{"formula": "Sr₂Rh₂Sn", "sg": "C2/c", "xc": "r2SCAN meta-GGA", "energy width ΔE of the hyperbolic window [eV]": 0.00, "interband ε_2 averaged over 800–2500 nm": 27}
{"formula": "BiPt₂Te₂", "sg": "P6₃/mmc", "xc": "r2SCAN+rVV10", "energy width ΔE of the hyperbolic window [eV]": 0.00, "interband ε_2 averaged over 800–2500 nm": 52}
{"formula": "Au₂ZnAl₂", "sg": "Pmmn", "xc": "r2SCAN meta-GGA", "energy width ΔE of the hyperbolic window [eV]": 0.00, "interband ε_2 averaged over 800–2500 nm": 22}
{"formula": "Rh₂NbIn", "sg": "P4/mmm", "xc": "r2SCAN meta-GGA", "energy width ΔE of the hyperbolic window [eV]": 0.00, "interband ε_2 averaged over 800–2500 nm": 31}
{"formula": "Ca₄PtGa₃", "sg": "Pmm2", "xc": "r2SCAN meta-GGA", "energy width ΔE of the hyperbolic window [eV]": 0.00, "interband ε_2 averaged over 800–2500 nm": 29}
{"formula": "YSc₂Mg₆", "sg": "P6/mmm", "xc": "r2SCAN meta-GGA", "energy width ΔE of the hyperbolic window [eV]": 0.00, "interband ε_2 averaged over 800–2500 nm": 37}
{"formula": "Ba2Pd4AuGe3", "sg": "P-4m2", "xc": "r2SCAN meta-GGA", "energy width ΔE of the hyperbolic window [eV]": 0.00, "interband ε_2 averaged over 800–2500 nm": 34}
{"formula": "La₂Pd₄In₅", "sg": "Fmmm", "xc": "r2SCAN meta-GGA", "energy width ΔE of the hyperbolic window [eV]": 0.00, "interband ε_2 averaged over 800–2500 nm": 38}